DFT results

We ran HSE06 on r2SCAN geometries on an O atom (bonded to 2 In and 1 Ga at 1.89 to 2.10 Å) in low-density amorphous InGaZnO₄ (5.24 g/cm³) (pristine structure from quench run 3) (remark: such values missed their lab check; a learned potential made the glass) and found that its quadrupole coupling C_Q of ¹⁷O is 5.70 MHz.

When the gas-phase dissociation InMeI⁻ → InI + CH3⁻ is calculated with ωB97M-V//ωB97X-D3(BJ) (remark: not checked against measurements), the dissociation energy at 0 K is 2.89 eV.

When RuO4 adsorbed on amorphous SiO2 with 4.1 OH per nm² (coverage 0.69 per nm², intact) is calculated with rev-vdW-DF2//r2SCAN+rVV10 (remark: the same calculation in r2SCAN+rVV10 missed its lab check; one small patch, and a learned potential made the glass; the surface is metastable, as it has a lower form), the adsorption energy (negative if bound) is -0.50 eV.

We ran B3LYP-D4/C-PCM on the second transition state in the aqueous cleavage of the Si-O bond of Si(OH)2-O in the ring Si(OH)2O(SiH2O) (a cluster model of strained SiO2) by HF2⁻ (3 further explicit waters, etchant at 1 mol/L, associative path; at this point: Si-O breaks and H transfer) and found that its Si-O distance (bond to the leaving group) is 2.073 Å and its magnitude of the imaginary frequency is 88 cm-1.

When Si-terminated CoSi₂(111) with F at the transition state for inward diffusion (weakest-bound atom of a 4.0 atoms/nm² F adlayer (2 per supercell), between its preferred adsorption site and its preferred subsurface site in the top 2.58 Å, others still adsorbed) is calculated with rev-vdW-DF2, the largest displacement of a host atom (in the cell, from all its F atoms together) is 0.47 Å and the strain energy of the host lattice (in the cell, from all its F atoms together) is 1.00 eV.

We ran DFT (r2SCAN) on an O atom (bonded to 3 Ga; 3.65 Å from the defect) at an O vacancy (charge +2; the missing O was bonded to 3 In and 1 Ga; nearest metals In at 2.1 Å, Ga at 2.1 Å, In at 2.4 Å, In at 2.7 Å and Ga at 3.1 Å) in a-In-Ga-O (cation ratio In:Ga = 2:1) (remark: such values missed their lab check; a learned potential made the glass) and found that its quadrupole coupling C_Q of ¹⁷O is 5.84 MHz and its field-gradient asymmetry η is 0.75.

When the loss of one O atom from adsorbed RuO₂ to the Ru(0001) surface, leaving RuO* and O*, at an iodine precoverage of 5.9 atoms per nm² (1.02 nm² surface supercell) is calculated with harmonic transition-state theory on optB88-vdW//rev-vdW-DF2 (remark: the same calculation in rev-vdW-DF2 missed its lab check on clean surfaces' barriers; the barrier may be too high, as the path starts above the reactants' lowest state; any barrier to entering the layer is left out), the log10 of the reaction probability per collision from the gas (300 °C, if the layer doesn't block it) is 0.0.

When carbon incorporated on the oxygen sublattice in monoclinic ZrO₂ (charge -2, at a 4-fold site of O, C1 symmetry, local vibrational mode: the only one) is calculated with DFT (r2SCAN) (remark: its lab check passed, but had no case like this; may lie within the host's longitudinal optical band), the harmonic wavenumber is 828 cm-1.

We ran HSE06 on r2SCAN+rVV10 geometries on ZrO₂ (polar orthorhombic Pca2₁) doped with Er on 12.5% of the cation sublattice and charge-balanced by vacancies on 3.12% of O sites (0 GPa, one Zr₂₈Er₄O₆₂ quasirandom supercell, spatially uniform +P to −P switching, tetragonal pathway) (remark: not checked against measurements; a more distorted form of the stress-free polar phase is lower; the reversed state isn't stable) and found that its barrier to reach the tetragonal phase is 7.4 meV per formula unit.

We ran r2SCAN+rVV10 on ZrO₂ (polar orthorhombic Pca2₁) doped with Gd on 6.25% of the cation sublattice and charge-balanced by vacancies on 1.56% of O sites ((111) film, ε_xx = ε_yy = +1%, single SQS cell (Zr₃₀Gd₂O₆₃)) (remark: not checked against measurements) and found that its lattice constant a is 5.296 Å, its lattice constant b is 5.107 Å and its lattice constant c is 5.150 Å.

We ran r2SCAN ΔSCF on an O atom (bonded to 2 Hf at 2.08 to 2.18 Å and 2 W at 2.18 to 2.22 Å; 1.7 Å into the monoclinic HfO2(010) from the electrode's outer plane) in a stack of monoclinic HfO2(010) between W(110) electrodes (remark: atoms' shifts narrowly missed their lab check; one small model of the interface; the oxide's binding energies are probably too high) and found that its core-level O 1s binding energy (from the Fermi level, calibrated to one measured line) is 531.27 eV.

When the reaction Nb(CH2)(CH3)* → Nb(CH3)* + CH2* on Si-terminated NbSi2(10-12) is calculated with harmonic transition-state theory on r2SCAN+rVV10//rev-vdW-DF2 (remark: the same calculation in rev-vdW-DF2 missed its lab check on barriers), the log10 of the forward rate constant in s⁻¹ (200 °C) is 3.3, the log10 of the forward rate constant in s⁻¹ (300 °C) is 4.9, the log10 of the forward rate constant in s⁻¹ (400 °C) is 6.1 and the log10 of the backward rate constant in s⁻¹ (300 °C, per site at unit coverages) is 4.5.

We ran PBEsol on rescaled r2SCAN geometries on an isolated [110] nanowire with a diameter of 0.63 nm, made of NiSi₂ (space group Fm-3m) (periodic Ni₃Si₆ cell of 9 atoms, current parallel to the wire, at 300 K) (remark: not checked against measurements) and found that its ballistic conductance (Fermi level shifted by -0.2 eV) is 5.74 G₀, its ballistic conductance (Fermi level shifted by -0.1 eV) is 4.92 G₀, its ballistic conductance (Fermi level shifted by +0.1 eV) is 4.40 G₀ and its ballistic conductance (Fermi level shifted by +0.2 eV) is 4.69 G₀.

We ran B2GP-PLYP-D3(BJ)//ωB97X-D3(BJ) on bond scission in a free Ba(OH) molecule yielding Ba and OH (remark: not checked against measurements) and found that its bond dissociation energy at 0 K is 4.46 eV.

We ran r2SCAN with semicore states on an O atom (bonded to 1 Ga and 2 Zn at 1.82 to 1.97 Å) (the higher in coupling of 2 such) in a-Ga-Zn-O (cation ratio Ga:Zn = 1:5) (pristine structure from quench run 1) (remark: such values missed their lab check; a learned potential made the glass) and found that its quadrupole coupling C_Q of ¹⁷O is 5.27 MHz.

When Au on Mg's site in MgO (space group Fm-3m) (in its lowest form at each charge) is calculated with hybrid DFT (HSE06) (remark: the spin is unsure; not checked against measurements), the relaxation volume (charge +1, Fermi level at the valence band top) is 7.4 Å³ and the relaxation volume (charge +1, Fermi level at the conduction band bottom) is 17.8 Å³.

When the breakup of surface-bound COH into an adsorbed CO fragment and one hydrogen adatom on the scandium/silicon-terminated (010) face of ScSi (c the shortest axis, b the longest) is calculated with harmonic transition-state theory on r2SCAN+rVV10//rev-vdW-DF2 (remark: the same calculation in rev-vdW-DF2 missed its lab check on barriers; the program warned about an electronic state), the log10 of the forward rate constant in s⁻¹ (200 °C) is 7.6, the log10 of the forward rate constant in s⁻¹ (300 °C) is 8.5, the log10 of the forward rate constant in s⁻¹ (400 °C) is 9.1 and the log10 of the backward rate constant in s⁻¹ (300 °C, per site at unit coverages) is -4.7.

When Bi at the coincidence interface between Cu(111) and bilayer graphene (0.66 nm² per solute atom, 12:13 coincidence of surface unit cells, 16.1° in-plane rotation, strain in graphene of -1.5% and -1.5%) is calculated with RPBE+D4 (remark: the same calculation in r2SCAN missed its lab check; an idealized interface, with no sites tried inside the graphene), the Rice-Wang change in the work of separation per solute atom (negative if embrittling) (solute on the Cu fracture surface) is -0.53 eV.

When the first transition state in the aqueous cleavage of the Ge-O bond of Ge(OH)3-OGe(OH)3 (a cluster model of GeO2) by H2PO4⁻ (3 further explicit waters, etchant at 1 mol/L, associative path; at this point: Ge-O forms) is calculated with B3LYP-D4/C-PCM, the Ge-O distance (bond to the leaving group) is 1.783 Å, the magnitude of the imaginary frequency is 87 cm-1, the Ge-O distance (forming bond) is 2.360 Å and the angle between the forming bond and the bond to the leaving group is 87 degrees.

When the gas-phase reaction BaCp2 → BaCp + Cp is calculated with PBE0-D3(BJ), the shortest Ba-C distance to the leaving ligand in the reactant is 2.909 Å, the longest Ba-C distance to the leaving ligand in the reactant is 2.955 Å, the total Wiberg-Mayer bond order to the leaving ligand is 0.38, the Bader charge on the leaving ligand in the reactant is -0.73 e and the electronic dissociation energy to unrelaxed fragments is 393 kJ/mol.

We ran r2SCAN+rVV10 on the reaction O-MoF5* + H2O → O-MoF4(OH)* + HF (co-reactant's ligand exchange; following O-H* + MoF6 → O-MoF5* + HF; the grafted Mo is bonded to two O of the surface) on hydroxylated monoclinic HfO2(-111), with 2.3 terminal OH and 2.3 bridging OH per nm² (1.31 nm² cell) (remark: the reference surface relaxed to a lower form) and found that its H-F distance at the transition state (a bond that the reaction forms) is 1.29 Å, its Mo-O distance at the transition state (a bond that the reaction forms) is 2.14 Å, its O-H distance at the transition state (a bond that the reaction breaks) is 1.08 Å, its Mo-F distance at the transition state (a bond that the reaction breaks) is 2.59 Å and its lower bound on the transition state's imaginary frequency is 203 cm-1.

When the reaction O-[C3H9Si]* + MoO2Cl2 → O-MoOCl2(O[C3H9Si])* at a full inhibitor layer of (dimethylamino)trimethylsilane (bound by SiMe3(NMe2) + H* → SiC3H9* + C2H7N; 2.7 per nm²) on a-MoO₃ with 4.1 OH/nm² (Mo native oxide model) (1.46 nm² surface unit cell) is calculated with r2SCAN+rVV10 (remark: not checked against measurements; one patch of a glass that a learned potential made), the reaction energy (from the separated reactants to the adsorbed products) is -0.38 eV.

When an O vacancy near an interface of the HfO₂/SiO₂/Si(110) stack (4.8 Å from interface 2 (first SiO₂/HfO₂ interface), on the a-HfO₂ side, 3 Hf in the site's coordination shell) is calculated with TASK (remark: one site in one model; not converged with the cell's size; a lower structure may be missing; the same calculation in HSE06 missed its lab check), the effective correlation energy U (charge +1) is 0.10 eV.

When Sc,Ta co-doped antipolar orthorhombic Pbca HfO₂ with 12.5% Sc and 12.5% Ta on the cation sites (unstressed, disorder represented by a single Hf₂₄Sc₄Ta₄O₆₄ quasirandom cell) is calculated with r2SCAN+rVV10, the effective coordination number of O is 3.4 and the mean bond length of O is 2.118 Å.